| Compound | System | Theory | Remark | Vertical trap level E_T − E_V(Ge) for charge -2 → -1 [eV] | Relaxation energy after the vertical transition from charge -2 to -1 [eV] | Mass-weighted distortion ΔQ (-1/-2) [amu^½ Å] |
|---|---|---|---|---|---|---|
| O vacancy close to the Ge(001)/GeO₂ interface | 2-coordinated site (all Ge) in amorphous GeO₂, 3.5 Å away from interface 2 | HSE06 hybrid DFT | one site in one model; one charge is only metastable; this method missed its lab check | 0.46 | 0.84 | 9.5 |